Computed values

| Compound | Symmetry | Case | Method | Surface energy of the lowest termination of (011) at the B-rich limit [J/m²] | Work function of the lowest termination of (011) at the B-rich limit [eV] |
|---|---|---|---|---|---|
| TiW2B4 | Immm, No. 71 | face: (0 1 1), rich: B | DFT (r2SCAN) | 3.10 | 5.59 |